Computed values

At the rev-vdW-DF2 level, atomic oxygen adsorbed on iridium (111) with carbon preadsorbed at 3.9 atoms/nm² (1.03 nm² of surface per periodic cell) (remark: the search may have missed a lower arrangement of the layer) shows a smallest bond length between O of the adsorbate and Ir of the surface of 2.05 Å.